Relaxed structures from a DFT study of an adlayer of acac on Al-terminated NiAl(100)

They can include metastable forms and reference structures, such as a clean host or a free molecule. Learned potentials proposed many of the starting structures, and made any amorphous part.

A slab (Al72C5H7Ni54O2), relaxed in rev-vdW-DF2 with the first 72 atoms held:
140
Lattice="12.2214 0 0 0 12.2214 0 0 0 30" pbc="T T F"
Al 2.037 0 6
Al 6.111 0 6
Al 10.184 0 6
Al 0 2.037 6
Al 4.074 2.037 6
Al 8.148 2.037 6
Al 2.037 4.074 6
Al 6.111 4.074 6
Al 10.184 4.074 6
Al 0 6.111 6
Al 4.074 6.111 6
Al 8.148 6.111 6
Al 2.037 8.148 6
Al 6.111 8.148 6
Al 10.184 8.148 6
Al 0 10.184 6
Al 4.074 10.184 6
Al 8.148 10.184 6
Ni 0 0 7.44
Ni 4.074 0 7.44
Ni 8.148 0 7.44
Ni 2.037 2.037 7.44
Ni 6.111 2.037 7.44
Ni 10.184 2.037 7.44
Ni 0 4.074 7.44
Ni 4.074 4.074 7.44
Ni 8.148 4.074 7.44
Ni 2.037 6.111 7.44
Ni 6.111 6.111 7.44
Ni 10.184 6.111 7.44
Ni 0 8.148 7.44
Ni 4.074 8.148 7.44
Ni 8.148 8.148 7.44
Ni 2.037 10.184 7.44
Ni 6.111 10.184 7.44
Ni 10.184 10.184 7.44
Al 2.037 0 8.881
Al 6.111 0 8.881
Al 10.184 0 8.881
Al 0 2.037 8.881
Al 4.074 2.037 8.881
Al 8.148 2.037 8.881
Al 2.037 4.074 8.881
Al 6.111 4.074 8.881
Al 10.184 4.074 8.881
Al 0 6.111 8.881
Al 4.074 6.111 8.881
Al 8.148 6.111 8.881
Al 2.037 8.148 8.881
Al 6.111 8.148 8.881
Al 10.184 8.148 8.881
Al 0 10.184 8.881
Al 4.074 10.184 8.881
Al 8.148 10.184 8.881
Ni 0 0 10.321
Ni 4.074 0 10.321
Ni 8.148 0 10.321
Ni 2.037 2.037 10.321
Ni 6.111 2.037 10.321
Ni 10.184 2.037 10.321
Ni 0 4.074 10.321
Ni 4.074 4.074 10.321
Ni 8.148 4.074 10.321
Ni 2.037 6.111 10.321
Ni 6.111 6.111 10.321
Ni 10.184 6.111 10.321
Ni 0 8.148 10.321
Ni 4.074 8.148 10.321
Ni 8.148 8.148 10.321
Ni 2.037 10.184 10.321
Ni 6.111 10.184 10.321
Ni 10.184 10.184 10.321
Al 6.107 0.006 11.754
Al 4.074 2.031 11.753
Al 8.151 2.04 11.784
Al 12.211 2.045 11.781
Al 2.028 4.08 11.775
Al 6.119 4.08 11.777
Al 10.185 4.053 11.772
Al 0.021 6.118 11.771
Al 4.072 6.113 11.787
Al 8.139 6.108 11.782
Al 2.03 8.144 11.785
Al 6.116 8.143 11.773
Al 10.194 8.161 11.78
Al 4.068 10.188 11.753
Al 8.16 10.182 11.781
Al 12.21 10.178 11.79
Al 2.036 12.217 11.755
Al 10.182 12.215 11.795
Ni 0.01 0.008 13.238
Ni 8.124 0.003 13.243
Ni 2.064 2.001 13.182
Ni 6.08 2.017 13.202
Ni 4.085 4.052 13.211
Ni 10.212 6.096 13.163
Ni 8.182 8.122 13.244
Ni 4.086 8.165 13.239
Ni 2.061 10.213 13.204
Ni 6.076 10.223 13.177
Ni 4.07 0.002 13.266
Ni 10.174 2.038 13.323
Ni 8.168 4.092 13.274
Ni 12.19 4.116 13.293
Ni 2.025 6.107 13.323
Ni 6.107 6.114 13.31
Ni 12.196 8.13 13.328
Ni 10.181 10.159 13.367
Al 2.031 0.007 14.632
Al 6.105 0.002 14.628
Al 0.038 2.048 14.599
Al 4.068 2.043 14.628
Al 8.095 2.041 14.629
Al 2.057 4.018 14.579
Al 6.105 4.036 14.62
Al 4.071 6.104 14.632
Al 2.057 8.195 14.611
Al 6.127 8.2 14.597
Al 0.05 10.197 14.627
Al 4.079 10.187 14.625
Al 8.08 10.177 14.603
Al 10.177 12.22 14.638
Al 10.157 4.094 14.669
Al 0.006 6.136 14.684
Al 8.133 6.11 14.679
Al 10.164 8.123 14.691
O 10.018 7.444 16.312
O 0.006 5.714 16.454
C 9.147 6.317 16.471
C 9.941 5.025 16.724
C 11.321 4.944 16.999
H 9.353 4.286 17.283
H 0.514 3.4 17.483
H 7.648 7.486 17.511
C 8.247 6.577 17.682
C 11.864 3.905 17.933
H 7.556 5.738 17.86
H 11.108 3.166 18.226
H 8.859 6.735 18.589
H 0.003 4.42 18.84

A slab (Al72C5H7Ni54O2), relaxed in rev-vdW-DF2 with the first 72 atoms held:
140
Lattice="12.2214 0 0 0 12.2214 0 0 0 30" pbc="T T F"
Al 2.037 0 6
Al 6.111 0 6
Al 10.184 0 6
Al 0 2.037 6
Al 4.074 2.037 6
Al 8.148 2.037 6
Al 2.037 4.074 6
Al 6.111 4.074 6
Al 10.184 4.074 6
Al 0 6.111 6
Al 4.074 6.111 6
Al 8.148 6.111 6
Al 2.037 8.148 6
Al 6.111 8.148 6
Al 10.184 8.148 6
Al 0 10.184 6
Al 4.074 10.184 6
Al 8.148 10.184 6
Ni 0 0 7.44
Ni 4.074 0 7.44
Ni 8.148 0 7.44
Ni 2.037 2.037 7.44
Ni 6.111 2.037 7.44
Ni 10.184 2.037 7.44
Ni 0 4.074 7.44
Ni 4.074 4.074 7.44
Ni 8.148 4.074 7.44
Ni 2.037 6.111 7.44
Ni 6.111 6.111 7.44
Ni 10.184 6.111 7.44
Ni 0 8.148 7.44
Ni 4.074 8.148 7.44
Ni 8.148 8.148 7.44
Ni 2.037 10.184 7.44
Ni 6.111 10.184 7.44
Ni 10.184 10.184 7.44
Al 2.037 0 8.881
Al 6.111 0 8.881
Al 10.184 0 8.881
Al 0 2.037 8.881
Al 4.074 2.037 8.881
Al 8.148 2.037 8.881
Al 2.037 4.074 8.881
Al 6.111 4.074 8.881
Al 10.184 4.074 8.881
Al 0 6.111 8.881
Al 4.074 6.111 8.881
Al 8.148 6.111 8.881
Al 2.037 8.148 8.881
Al 6.111 8.148 8.881
Al 10.184 8.148 8.881
Al 0 10.184 8.881
Al 4.074 10.184 8.881
Al 8.148 10.184 8.881
Ni 0 0 10.321
Ni 4.074 0 10.321
Ni 8.148 0 10.321
Ni 2.037 2.037 10.321
Ni 6.111 2.037 10.321
Ni 10.184 2.037 10.321
Ni 0 4.074 10.321
Ni 4.074 4.074 10.321
Ni 8.148 4.074 10.321
Ni 2.037 6.111 10.321
Ni 6.111 6.111 10.321
Ni 10.184 6.111 10.321
Ni 0 8.148 10.321
Ni 4.074 8.148 10.321
Ni 8.148 8.148 10.321
Ni 2.037 10.184 10.321
Ni 6.111 10.184 10.321
Ni 10.184 10.184 10.321
Al 2.074 0.05 11.722
Al 6.122 4.065 11.747
Al 4.087 2.042 11.779
Al 8.177 2.018 11.79
Al 0.005 2.074 11.789
Al 2.032 4.112 11.805
Al 10.208 4.058 11.795
Al 0.007 6.11 11.825
Al 4.056 6.126 11.78
Al 8.155 6.097 11.752
Al 2.015 8.132 11.779
Al 10.181 8.129 11.793
Al 6.093 8.157 11.777
Al 4.089 10.185 11.765
Al 8.123 10.174 11.798
Al 12.172 10.152 11.752
Al 6.126 12.205 11.798
Al 10.163 12.218 11.769
Ni 1.976 10.245 13.015
Ni 0.039 12.197 13.043
Ni 6.149 2.054 13.225
Ni 4.128 4.109 13.215
Ni 8.147 4.068 13.213
Ni 6.126 6.083 13.182
Ni 10.161 6.078 13.25
Ni 8.091 8.088 13.222
Ni 4.038 8.183 13.242
Ni 10.271 1.998 13.331
Ni 2.03 2.084 13.256
Ni 10.184 10.166 13.255
Ni 4.106 12.187 13.279
Ni 8.146 12.185 13.327
Ni 0.013 4.05 13.399
Ni 2.04 6.172 13.387
Ni 12.22 8.228 13.377
Ni 6.043 10.154 13.394
Al 2.08 0.051 14.515
Al 8.173 2.049 14.628
Al 4.103 2.072 14.598
Al 2.106 4.081 14.65
Al 6.133 4.078 14.62
Al 4.121 6.136 14.635
Al 8.128 6.08 14.631
Al 6.061 8.08 14.642
Al 10.123 8.132 14.637
Al 2.04 8.278 14.645
Al 8.138 10.107 14.623
Al 10.186 12.204 14.594
Al 6.105 0.032 14.661
Al 10.16 4.046 14.651
Al 12.178 6.147 14.657
Al 3.918 10.185 14.654
Al 0.065 1.906 14.766
Al 12.152 10.291 14.823
O 2.603 9.577 15.906
O 11.283 11.679 15.954
C 0.128 0.413 16.38
C 1.309 10.305 16.358
C 1.479 11.828 16.369
H 2.126 12.192 17.191
H 0.864 8.574 17.608
C 11.968 0.962 17.741
H 10.996 1.481 17.7
C 0.963 9.67 17.686
H 0 10.067 18.042
H 0.505 1.687 18.074
H 1.732 9.893 18.448
H 11.902 0.16 18.498

A slab (Al72C5H7Ni54O2), relaxed in rev-vdW-DF2 with the first 72 atoms held:
140
Lattice="12.2214 0 0 0 12.2214 0 0 0 30" pbc="T T F"
Al 2.037 0 6
Al 6.111 0 6
Al 10.184 0 6
Al 0 2.037 6
Al 4.074 2.037 6
Al 8.148 2.037 6
Al 2.037 4.074 6
Al 6.111 4.074 6
Al 10.184 4.074 6
Al 0 6.111 6
Al 4.074 6.111 6
Al 8.148 6.111 6
Al 2.037 8.148 6
Al 6.111 8.148 6
Al 10.184 8.148 6
Al 0 10.184 6
Al 4.074 10.184 6
Al 8.148 10.184 6
Ni 0 0 7.44
Ni 4.074 0 7.44
Ni 8.148 0 7.44
Ni 2.037 2.037 7.44
Ni 6.111 2.037 7.44
Ni 10.184 2.037 7.44
Ni 0 4.074 7.44
Ni 4.074 4.074 7.44
Ni 8.148 4.074 7.44
Ni 2.037 6.111 7.44
Ni 6.111 6.111 7.44
Ni 10.184 6.111 7.44
Ni 0 8.148 7.44
Ni 4.074 8.148 7.44
Ni 8.148 8.148 7.44
Ni 2.037 10.184 7.44
Ni 6.111 10.184 7.44
Ni 10.184 10.184 7.44
Al 2.037 0 8.881
Al 6.111 0 8.881
Al 10.184 0 8.881
Al 0 2.037 8.881
Al 4.074 2.037 8.881
Al 8.148 2.037 8.881
Al 2.037 4.074 8.881
Al 6.111 4.074 8.881
Al 10.184 4.074 8.881
Al 0 6.111 8.881
Al 4.074 6.111 8.881
Al 8.148 6.111 8.881
Al 2.037 8.148 8.881
Al 6.111 8.148 8.881
Al 10.184 8.148 8.881
Al 0 10.184 8.881
Al 4.074 10.184 8.881
Al 8.148 10.184 8.881
Ni 0 0 10.321
Ni 4.074 0 10.321
Ni 8.148 0 10.321
Ni 2.037 2.037 10.321
Ni 6.111 2.037 10.321
Ni 10.184 2.037 10.321
Ni 0 4.074 10.321
Ni 4.074 4.074 10.321
Ni 8.148 4.074 10.321
Ni 2.037 6.111 10.321
Ni 6.111 6.111 10.321
Ni 10.184 6.111 10.321
Ni 0 8.148 10.321
Ni 4.074 8.148 10.321
Ni 8.148 8.148 10.321
Ni 2.037 10.184 10.321
Ni 6.111 10.184 10.321
Ni 10.184 10.184 10.321
Al 2.034 0.006 11.795
Al 6.11 0.004 11.755
Al 0.012 2.039 11.78
Al 4.063 2.044 11.79
Al 8.142 2.033 11.753
Al 2.046 4.06 11.78
Al 6.104 4.078 11.786
Al 10.19 4.078 11.773
Al 4.095 6.104 11.772
Al 8.145 6.109 11.787
Al 12.213 6.113 11.782
Al 6.102 8.141 11.775
Al 10.193 8.142 11.777
Al 2.037 8.168 11.772
Al 0.004 10.181 11.784
Al 4.064 10.176 11.781
Al 8.148 10.19 11.753
Al 10.181 12.215 11.754
Ni 6.135 2.008 13.204
Ni 10.15 1.998 13.177
Ni 0.034 4.099 13.243
Ni 8.159 4.057 13.238
Ni 2.064 6.125 13.164
Ni 8.158 8.169 13.211
Ni 6.138 10.221 13.182
Ni 10.154 10.204 13.202
Ni 4.084 12.214 13.238
Ni 12.198 12.218 13.243
Ni 4.048 4.092 13.329
Ni 6.098 6.114 13.324
Ni 10.18 6.107 13.31
Ni 0.019 8.129 13.274
Ni 4.042 8.105 13.293
Ni 2.026 10.183 13.323
Ni 8.144 12.22 13.266
Ni 2.033 2.062 13.366
Al 2.029 0.002 14.638
Al 4.123 2.024 14.627
Al 8.153 2.035 14.625
Al 12.153 2.044 14.603
Al 6.13 4.026 14.611
Al 10.201 4.021 14.596
Al 8.145 6.117 14.632
Al 6.13 8.204 14.58
Al 10.178 8.185 14.62
Al 4.111 10.173 14.599
Al 8.142 10.179 14.628
Al 12.169 10.18 14.629
Al 6.105 12.215 14.632
Al 10.179 12.219 14.628
Al 2.017 4.098 14.691
Al 4.079 6.085 14.685
Al 12.206 6.11 14.678
Al 2.009 8.127 14.668
O 1.869 4.776 16.312
C 0.997 5.901 16.472
O 4.077 6.511 16.455
C 1.787 7.194 16.725
C 3.167 7.281 16.998
H 1.198 7.933 17.282
H 11.721 4.728 17.508
H 4.582 8.826 17.48
C 0.096 5.638 17.68
H 11.623 6.474 17.859
C 3.707 8.326 17.927
H 2.95 9.068 18.209
H 0.707 5.479 18.588
H 4.059 7.817 18.841

A slab (Al72C5H7Ni54O2), relaxed in rev-vdW-DF2 with the first 72 atoms held:
140
Lattice="12.2214 0 0 0 12.2214 0 0 0 30" pbc="T T F"
Al 2.037 0 6
Al 6.111 0 6
Al 10.184 0 6
Al 0 2.037 6
Al 4.074 2.037 6
Al 8.148 2.037 6
Al 2.037 4.074 6
Al 6.111 4.074 6
Al 10.184 4.074 6
Al 0 6.111 6
Al 4.074 6.111 6
Al 8.148 6.111 6
Al 2.037 8.148 6
Al 6.111 8.148 6
Al 10.184 8.148 6
Al 0 10.184 6
Al 4.074 10.184 6
Al 8.148 10.184 6
Ni 0 0 7.44
Ni 4.074 0 7.44
Ni 8.148 0 7.44
Ni 2.037 2.037 7.44
Ni 6.111 2.037 7.44
Ni 10.184 2.037 7.44
Ni 0 4.074 7.44
Ni 4.074 4.074 7.44
Ni 8.148 4.074 7.44
Ni 2.037 6.111 7.44
Ni 6.111 6.111 7.44
Ni 10.184 6.111 7.44
Ni 0 8.148 7.44
Ni 4.074 8.148 7.44
Ni 8.148 8.148 7.44
Ni 2.037 10.184 7.44
Ni 6.111 10.184 7.44
Ni 10.184 10.184 7.44
Al 2.037 0 8.881
Al 6.111 0 8.881
Al 10.184 0 8.881
Al 0 2.037 8.881
Al 4.074 2.037 8.881
Al 8.148 2.037 8.881
Al 2.037 4.074 8.881
Al 6.111 4.074 8.881
Al 10.184 4.074 8.881
Al 0 6.111 8.881
Al 4.074 6.111 8.881
Al 8.148 6.111 8.881
Al 2.037 8.148 8.881
Al 6.111 8.148 8.881
Al 10.184 8.148 8.881
Al 0 10.184 8.881
Al 4.074 10.184 8.881
Al 8.148 10.184 8.881
Ni 0 0 10.321
Ni 4.074 0 10.321
Ni 8.148 0 10.321
Ni 2.037 2.037 10.321
Ni 6.111 2.037 10.321
Ni 10.184 2.037 10.321
Ni 0 4.074 10.321
Ni 4.074 4.074 10.321
Ni 8.148 4.074 10.321
Ni 2.037 6.111 10.321
Ni 6.111 6.111 10.321
Ni 10.184 6.111 10.321
Ni 0 8.148 10.321
Ni 4.074 8.148 10.321
Ni 8.148 8.148 10.321
Ni 2.037 10.184 10.321
Ni 6.111 10.184 10.321
Ni 10.184 10.184 10.321
Al 10.217 0 11.758
Al -0.001 2.039 11.777
Al 4.088 2.027 11.781
Al 8.154 2.068 11.785
Al 2.038 4.077 11.753
Al 6.125 4.075 11.787
Al 10.174 4.073 11.79
Al 0 6.109 11.762
Al 4.072 6.104 11.757
Al 8.148 6.125 11.807
Al 2.035 8.139 11.754
Al 6.123 8.148 11.79
Al 10.164 8.159 11.795
Al 4.077 10.181 11.777
Al 8.135 10.163 11.774
Al 12.2 10.183 11.779
Al 2.038 12.22 11.777
Al 6.101 12.219 11.766
Ni 8.194 12.215 13.093
Ni 2.048 2.059 13.231
Ni 0.03 4.09 13.197
Ni 4.04 4.084 13.194
Ni 6.093 6.118 13.241
Ni 10.198 6.099 13.245
Ni 0.03 8.114 13.195
Ni 4.046 8.109 13.191
Ni 2.027 10.165 13.231
Ni 0.021 0.013 13.268
Ni 6.165 2.027 13.277
Ni 10.169 2.022 13.284
Ni 2.042 6.098 13.272
Ni 6.134 10.19 13.274
Ni 10.068 10.226 13.317
Ni 4.039 12.192 13.302
Ni 8.155 4.084 13.389
Ni 8.132 8.263 13.413
Al 2.023 -0.001 14.641
Al 6.055 0.025 14.558
Al 10.238 0.023 14.634
Al 0.018 2.078 14.625
Al 4.082 2.07 14.613
Al 2.039 4.067 14.633
Al 6.056 4.076 14.622
Al 10.243 4.069 14.645
Al 4.075 6.098 14.633
Al 12.219 6.107 14.636
Al 8.143 6.164 14.627
Al 2.032 8.144 14.624
Al 6.041 8.153 14.645
Al 10.234 8.158 14.602
Al 4.06 10.122 14.614
Al 12.204 10.154 14.564
Al 8.158 1.99 14.705
Al 8.024 10.34 14.888
O 7.143 11.826 15.953
C 8.038 0.711 16.38
O 8.925 9.982 16.498
C 9.409 0.099 16.678
C 9.596 10.959 17.038
H 10.051 0.791 17.237
H 6.439 1.739 17.424
C 7.433 1.315 17.64
H 11.263 9.717 17.559
H 8.07 2.131 18.017
C 10.675 10.546 17.988
H 11.339 11.378 18.255
H 7.324 0.555 18.434
H 10.2 10.161 18.906

A slab (Al72C10H14Ni54O4), relaxed in rev-vdW-DF2 with the first 72 atoms held:
154
Lattice="12.2214 0 0 0 12.2214 0 0 0 30" pbc="T T F"
Al 2.037 0 6
Al 6.111 0 6
Al 10.184 0 6
Al 0 2.037 6
Al 4.074 2.037 6
Al 8.148 2.037 6
Al 2.037 4.074 6
Al 6.111 4.074 6
Al 10.184 4.074 6
Al 0 6.111 6
Al 4.074 6.111 6
Al 8.148 6.111 6
Al 2.037 8.148 6
Al 6.111 8.148 6
Al 10.184 8.148 6
Al 0 10.184 6
Al 4.074 10.184 6
Al 8.148 10.184 6
Ni 0 0 7.44
Ni 4.074 0 7.44
Ni 8.148 0 7.44
Ni 2.037 2.037 7.44
Ni 6.111 2.037 7.44
Ni 10.184 2.037 7.44
Ni 0 4.074 7.44
Ni 4.074 4.074 7.44
Ni 8.148 4.074 7.44
Ni 2.037 6.111 7.44
Ni 6.111 6.111 7.44
Ni 10.184 6.111 7.44
Ni 0 8.148 7.44
Ni 4.074 8.148 7.44
Ni 8.148 8.148 7.44
Ni 2.037 10.184 7.44
Ni 6.111 10.184 7.44
Ni 10.184 10.184 7.44
Al 2.037 0 8.881
Al 6.111 0 8.881
Al 10.184 0 8.881
Al 0 2.037 8.881
Al 4.074 2.037 8.881
Al 8.148 2.037 8.881
Al 2.037 4.074 8.881
Al 6.111 4.074 8.881
Al 10.184 4.074 8.881
Al 0 6.111 8.881
Al 4.074 6.111 8.881
Al 8.148 6.111 8.881
Al 2.037 8.148 8.881
Al 6.111 8.148 8.881
Al 10.184 8.148 8.881
Al 0 10.184 8.881
Al 4.074 10.184 8.881
Al 8.148 10.184 8.881
Ni 0 0 10.321
Ni 4.074 0 10.321
Ni 8.148 0 10.321
Ni 2.037 2.037 10.321
Ni 6.111 2.037 10.321
Ni 10.184 2.037 10.321
Ni 0 4.074 10.321
Ni 4.074 4.074 10.321
Ni 8.148 4.074 10.321
Ni 2.037 6.111 10.321
Ni 6.111 6.111 10.321
Ni 10.184 6.111 10.321
Ni 0 8.148 10.321
Ni 4.074 8.148 10.321
Ni 8.148 8.148 10.321
Ni 2.037 10.184 10.321
Ni 6.111 10.184 10.321
Ni 10.184 10.184 10.321
Al 2.037 0.028 11.778
Al -0.001 2.034 11.784
Al 4.071 2.029 11.771
Al 8.151 2.04 11.762
Al 2.03 4.074 11.762
Al 6.116 4.062 11.754
Al 10.177 4.054 11.757
Al 0.005 6.122 11.754
Al 4.067 6.131 11.757
Al 8.14 6.11 11.762
Al 2.04 8.144 11.762
Al 6.109 8.15 11.784
Al 10.182 8.155 11.771
Al 4.096 10.19 11.776
Al 8.147 10.157 11.778
Al 12.211 10.196 11.776
Al 6.101 12.21 11.776
Al 10.206 12.215 11.776
Ni 4.053 4.116 13.145
Ni 10.164 6.068 13.145
Ni 6.157 2.018 13.209
Ni 10.138 2.023 13.246
Ni 0.004 4.112 13.181
Ni 6.115 6.073 13.181
Ni 0.046 8.166 13.208
Ni 4.027 8.161 13.246
Ni 2.053 10.213 13.152
Ni 8.163 12.193 13.152
Ni 2.034 2.054 13.31
Ni 8.142 4.071 13.285
Ni 2.031 6.113 13.285
Ni 8.145 8.131 13.31
Ni 6.125 10.191 13.335
Ni 10.179 10.196 13.328
Ni 0.014 12.215 13.335
Ni 4.068 12.21 13.328
Al 4.119 2.109 14.555
Al 12.173 2.097 14.595
Al 2.037 4.093 14.628
Al 6.06 4.064 14.589
Al 10.213 4.086 14.609
Al 4.103 6.098 14.609
Al 8.148 6.091 14.628
Al 12.171 6.121 14.589
Al 6.062 8.087 14.595
Al 10.23 8.076 14.555
Al 2.018 0.019 14.67
Al 6.126 0.023 14.656
Al 10.166 0.034 14.667
Al 8.144 2.054 14.664
Al 2.034 8.131 14.664
Al 0.015 10.162 14.655
Al 4.055 10.151 14.666
Al 8.129 10.165 14.67
O 6.797 0.198 16.286
O 0.687 9.986 16.285
C 7.934 1.054 16.453
C 1.825 9.132 16.454
O 8.486 10.189 16.454
O 2.374 12.217 16.453
C 9.221 0.238 16.707
C 3.111 9.948 16.707
C 9.258 11.082 17.016
C 3.148 11.326 17.015
H 9.956 0.815 17.281
H 3.846 9.37 17.282
H 6.782 2.555 17.509
H 0.673 7.629 17.509
H 4.68 0.512 17.556
H 10.796 9.681 17.557
C 7.683 1.942 17.673
C 1.574 8.243 17.673
H 8.529 2.623 17.859
H 2.42 7.563 17.86
C 10.245 10.527 17.995
C 4.135 11.882 17.993
H 4.855 11.131 18.338
H 10.96 11.281 18.345
H 7.52 1.324 18.576
H 1.411 8.861 18.576
H 3.567 0.041 18.859
H 9.677 10.14 18.858

A slab (Al72C10H14Ni54O4), relaxed in rev-vdW-DF2 with the first 72 atoms held:
154
Lattice="12.2214 0 0 0 12.2214 0 0 0 30" pbc="T T F"
Al 2.037 0 6
Al 6.111 0 6
Al 10.184 0 6
Al 0 2.037 6
Al 4.074 2.037 6
Al 8.148 2.037 6
Al 2.037 4.074 6
Al 6.111 4.074 6
Al 10.184 4.074 6
Al 0 6.111 6
Al 4.074 6.111 6
Al 8.148 6.111 6
Al 2.037 8.148 6
Al 6.111 8.148 6
Al 10.184 8.148 6
Al 0 10.184 6
Al 4.074 10.184 6
Al 8.148 10.184 6
Ni 0 0 7.44
Ni 4.074 0 7.44
Ni 8.148 0 7.44
Ni 2.037 2.037 7.44
Ni 6.111 2.037 7.44
Ni 10.184 2.037 7.44
Ni 0 4.074 7.44
Ni 4.074 4.074 7.44
Ni 8.148 4.074 7.44
Ni 2.037 6.111 7.44
Ni 6.111 6.111 7.44
Ni 10.184 6.111 7.44
Ni 0 8.148 7.44
Ni 4.074 8.148 7.44
Ni 8.148 8.148 7.44
Ni 2.037 10.184 7.44
Ni 6.111 10.184 7.44
Ni 10.184 10.184 7.44
Al 2.037 0 8.881
Al 6.111 0 8.881
Al 10.184 0 8.881
Al 0 2.037 8.881
Al 4.074 2.037 8.881
Al 8.148 2.037 8.881
Al 2.037 4.074 8.881
Al 6.111 4.074 8.881
Al 10.184 4.074 8.881
Al 0 6.111 8.881
Al 4.074 6.111 8.881
Al 8.148 6.111 8.881
Al 2.037 8.148 8.881
Al 6.111 8.148 8.881
Al 10.184 8.148 8.881
Al 0 10.184 8.881
Al 4.074 10.184 8.881
Al 8.148 10.184 8.881
Ni 0 0 10.321
Ni 4.074 0 10.321
Ni 8.148 0 10.321
Ni 2.037 2.037 10.321
Ni 6.111 2.037 10.321
Ni 10.184 2.037 10.321
Ni 0 4.074 10.321
Ni 4.074 4.074 10.321
Ni 8.148 4.074 10.321
Ni 2.037 6.111 10.321
Ni 6.111 6.111 10.321
Ni 10.184 6.111 10.321
Ni 0 8.148 10.321
Ni 4.074 8.148 10.321
Ni 8.148 8.148 10.321
Ni 2.037 10.184 10.321
Ni 6.111 10.184 10.321
Ni 10.184 10.184 10.321
Al 6.105 4.115 11.744
Al 6.115 12.217 11.745
Al 2.026 0.002 11.794
Al 4.053 2.035 11.774
Al 8.178 2.028 11.765
Al 12.211 2.005 11.812
Al 2.064 4.069 11.764
Al 10.177 4.06 11.778
Al 4.048 6.116 11.777
Al 8.156 6.102 11.77
Al 12.212 6.129 11.762
Al 2.014 8.126 11.777
Al 10.201 8.135 11.771
Al 6.11 8.161 11.75
Al 0.006 10.172 11.785
Al 4.079 10.207 11.767
Al 8.15 10.197 11.758
Al 10.202 12.22 11.792
Ni 6.134 2.087 13.081
Ni 0.048 4.086 13.096
Ni 4.114 0.036 13.245
Ni 8.124 0.019 13.23
Ni 6.098 6.174 13.246
Ni 4.085 8.194 13.162
Ni 8.132 8.175 13.169
Ni 10.204 10.145 13.179
Ni 2.037 10.154 13.188
Ni 2.019 2.032 13.339
Ni 8.096 4.001 13.27
Ni 4.104 4.054 13.267
Ni 1.909 6.082 13.304
Ni 10.238 6.1 13.251
Ni 6.132 10.178 13.282
Ni 10.14 2.024 13.358
Ni 12.217 8.052 13.396
Ni 0.002 12.207 13.382
Al 8.16 6.15 14.54
Al 4.035 6.157 14.548
Al 6.096 12.178 14.549
Al 2.096 4.062 14.627
Al 6.089 4.147 14.602
Al 10.087 4.053 14.587
Al 2.089 8.14 14.602
Al 10.123 8.135 14.631
Al 6.103 8.167 14.637
Al 0.001 10.129 14.625
Al 4.042 10.185 14.626
Al 8.2 10.176 14.609
Al 2.086 12.176 14.628
Al 10.137 12.163 14.627
Al 4.134 2.032 14.675
Al 12.198 2.086 14.714
Al 8.011 1.906 14.826
Al 12.098 5.957 14.879
O 6.524 1.033 15.949
O 11.218 4.481 15.951
C 5.419 1.931 16.362
O 8.368 2.848 16.407
C 12.118 3.378 16.383
O 0.77 6.333 16.492
C 6.03 3.298 16.665
C 1.266 3.998 16.678
C 7.394 3.517 16.968
C 1.44 5.359 17.039
H 1.905 3.311 17.246
H 5.347 3.945 17.23
H 4.376 0.343 17.412
H 8.649 5.201 17.423
H 10.543 2.349 17.469
H 3.19 6.509 17.482
C 4.81 1.334 17.625
C 11.536 2.781 17.66
C 7.827 4.625 17.878
H 4 1.978 18.004
H 12.193 1.979 18.032
C 2.518 5.789 17.985
H 6.999 5.295 18.141
H 5.57 1.221 18.42
H 11.439 3.55 18.449
H 3.098 4.942 18.373
H 8.226 4.174 18.803
H 2.051 6.325 18.827
